First-principles data

Within PBEsol, N,H-codoped tetragonal ZrO2 (P42/nmc) with anion-site fractions of 1.56% N and 1.56% H (Zr32O62NH supercell, cell shape and volume relaxed to zero stress) (remark: not checked against measurements) is found to have a pseudocubic short-axis length of 5.068 Å, an intermediate pseudocubic lattice constant of 5.070 Å and a longest edge of the pseudocubic cell of 5.173 Å.
antipolar orthorhombic (Pbca) ZrO2 with Sc on 3.12% of the cation sites and V on 3.12% of the cation sites (stress-free, one quasi-random Zr30ScVO64 cell) was studied in PBEsol (remark: not checked against measurements), where its pseudocubic short-axis length equals 5.009 Å, its intermediate pseudocubic lattice constant equals 5.063 Å and its longest edge of the pseudocubic cell equals 5.236 Å.
Y/H co-substituted tetragonal ZrO2 of space group P42/nmc, with Y on 6.25% of cation sites and H on 3.12% of anion sites (σ = 0, single SQS configuration, Zr30Y2O62H2) was studied in HSE06 (remark: not checked against measurements), where its pseudocubic short-axis length equals 5.087 Å, its intermediate pseudocubic lattice constant equals 5.091 Å and its longest edge of the pseudocubic cell equals 5.199 Å.
antipolar Pbca-ZrO2 with 3.12% of the host cations replaced by zinc and 3.12% by molybdenum (σ = 0, single SQS configuration, Zr30ZnMoO64) was studied in r2SCAN+rVV10 (remark: not checked against measurements), where its pseudocubic short-axis length equals 5.023 Å, its intermediate pseudocubic lattice constant equals 5.078 Å and its longest edge of the pseudocubic cell equals 5.248 Å.
vacancy-compensated Ho-doped HfO2 in the antipolar Pbca structure, 12.5% Ho on cation sites, 3.12% V_O on O sites (σ = 0, single SQS configuration, Hf28Ho4O62) was studied in r2SCAN+rVV10 (remark: not checked against measurements), where its pseudocubic short-axis length equals 5.040 Å, its intermediate pseudocubic lattice constant equals 5.108 Å and its longest edge of the pseudocubic cell equals 5.243 Å.
vacancy-compensated Er-doped Hf0.5Zr0.5O2 in the antipolar Pbca structure, 6.25% Er on cation sites, 1.56% V_O on O sites (Hf15Zr15Er2O63 SQS supercell, one configuration, matched to the polar phase's (111) plane at 0% biaxial strain, own lowest-energy orientation) was studied in PBEsol (remark: not checked against measurements), where its pseudocubic short-axis length equals 5.027 Å, its intermediate pseudocubic lattice constant equals 5.088 Å and its longest edge of the pseudocubic cell equals 5.243 Å.
oxygen-deficient ZrO2 in the antipolar Pbca phase, with 1.56% of oxygen sites empty and no charge compensation (Zr32O63 cell, energetically most favorable orientation of this phase when held to the polar phase's (001) plane at -2% equibiaxial strain) was studied in r2SCAN+rVV10 (remark: not checked against measurements), where its pseudocubic short-axis length equals 4.960 Å, its intermediate pseudocubic lattice constant equals 5.165 Å and its longest edge of the pseudocubic cell equals 5.263 Å.
antipolar Pbca-HfO2 with 6.25% of the host cations replaced by yttrium and 6.25% by niobium (Hf28Y2Nb2O64 SQS supercell, one configuration, matched to the polar phase's (001) plane at 0% biaxial strain, own lowest-energy orientation) was studied in r2SCAN+rVV10 (remark: not checked against measurements), where its pseudocubic short-axis length equals 5.008 Å, its intermediate pseudocubic lattice constant equals 5.030 Å and its longest edge of the pseudocubic cell equals 5.240 Å.
Within r2SCAN+rVV10, ZrO2 in the monoclinic P21/c structure, Sr content 3.12% of cation sites, oxygen-vacancy content 1.56% compensating and 3.12% uncompensated, per oxygen site (σ = 0, single SQS configuration, Zr31SrO61) (remark: not checked against measurements) is found to have a pseudocubic short-axis length of 5.126 Å, an intermediate pseudocubic lattice constant of 5.243 Å and a longest edge of the pseudocubic cell of 5.276 Å.
orthorhombic ZrO2 (space group Pbca, antipolar) (in-plane lattice fixed to the polar phase's (101) plane at -2% biaxial strain, most stable orientation of this phase) was studied in r2SCAN+rVV10 (remark: not checked against measurements), where its pseudocubic short-axis length equals 4.960 Å, its intermediate pseudocubic lattice constant equals 5.069 Å and its longest edge of the pseudocubic cell equals 5.254 Å.
Within PBEsol, Na-doped tetragonal (P42/nmc) ZrO2 with Na on 6.25% of cation sites and compensating vacancies on 4.69% of O sites (σ = 0, single SQS configuration, Zr30Na2O61) (remark: not checked against measurements) is found to have a pseudocubic short-axis length of 5.085 Å, an intermediate pseudocubic lattice constant of 5.087 Å and a longest edge of the pseudocubic cell of 5.135 Å.
Within PBEsol, vacancy-compensated Gd-doped ZrO2 in the antipolar Pbca structure, 12.5% Gd on cation sites, 3.12% V_O on O sites (Zr28Gd4O62 SQS supercell, one configuration, matched to the polar phase's (001) plane at 0% biaxial strain, own lowest-energy orientation) (remark: not checked against measurements) is found to have a pseudocubic short-axis length of 5.099 Å, an intermediate pseudocubic lattice constant of 5.130 Å and a longest edge of the pseudocubic cell of 5.279 Å.
vacancy-compensated Mg-doped ZrO2 in the antipolar Pbca structure, 6.25% Mg on cation sites, 3.12% V_O on O sites (Zr30Mg2O62 SQS supercell, one configuration, matched to the polar phase's (001) plane at -2% biaxial strain, own lowest-energy orientation) was studied in r2SCAN+rVV10 (remark: not checked against measurements), where its pseudocubic short-axis length equals 4.966 Å, its intermediate pseudocubic lattice constant equals 5.134 Å and its longest edge of the pseudocubic cell equals 5.240 Å.
Within HSE06, monoclinic (P21/c) Hf0.5Zr0.5O2 with Al on 6.25% of the cation sites and Cl on 3.12% of the anion sites (stress-free, one quasi-random Hf15Zr15Al2O62Cl2 cell) (remark: not checked against measurements) is found to have a pseudocubic short-axis length of 5.149 Å, an intermediate pseudocubic lattice constant of 5.154 Å and a longest edge of the pseudocubic cell of 5.370 Å.
Within r2SCAN, Be-doped tetragonal (P42/nmc) HfO2 with Be on 3.12% of cation sites and compensating vacancies on 1.56% of O sites (Hf31BeO63 SQS supercell, one configuration, matched to the polar phase's (111) plane at -2% biaxial strain, own lowest-energy orientation) (remark: not checked against measurements; the tetragonal cell is distorted, and is tetragonal only on average) is found to have a pseudocubic short-axis length of 5.075 Å, an intermediate pseudocubic lattice constant of 5.076 Å and a longest edge of the pseudocubic cell of 5.137 Å.
Within PBEsol, polar orthorhombic (Pca21) Hf0.5Zr0.5O2 with Sn on 6.25% of the cation sites (clamped to the polar phase's (001) plane at 0% biaxial strain, in its own lowest orientation, one quasi-random Hf15Zr15Sn2O64 cell) (remark: not checked against measurements) is found to have a pseudocubic short-axis length of 5.033 Å, an intermediate pseudocubic lattice constant of 5.059 Å and a longest edge of the pseudocubic cell of 5.248 Å.